Calculated properties

- strontium yttrium oxide (SrY2O4) in Fd-3m: r²SCAN conduction-band density-of-states effective mass 0.47 m_0, conduction-band effective DOS at room temperature 8.1e+18 cm⁻³, energy of the next conduction band above the lowest one 0.32 eV, mh 1.7 m_0, hole density-of-states effective mass 6.3 m_0, valence-band effective DOS at room temperature 4e+20 cm⁻³
- Na2PuO3 in C2/c: r²SCAN conduction-band density-of-states effective mass 9.6 m_0, conduction-band effective DOS at room temperature 7.5e+20 cm⁻³, energy separation to the next conduction band of the same spin 0.00 eV, opposite-spin CB edge relative to the overall CB minimum 1.22 eV, mh 3.4 m_0, hole density-of-states effective mass 5.5 m_0